Calculated properties

Crystal, System, Functional, Remark, Photon energy at which the O K-edge absorption cross section first reaches 0.25 Mb [eV], O K-edge XAS centroid (528–548 eV) [eV], O K-edge XAS peak position (only peak) [eV]
amorphous InGaZnO4 (cooled at 270 K/ps), "O atom (neighbours Ga at 1.84 Å (which has 4 O), Ga at 1.86 Å (4 O), In at 2.18 Å (5 O)), defect-free, quenched sample 4, 1 eV broadening, energy scale calibrated to ZnO's measured peak", r2SCAN with half a core hole, such values missed their lab check; a learned potential made the glass, 532.54, 538.89, 537.2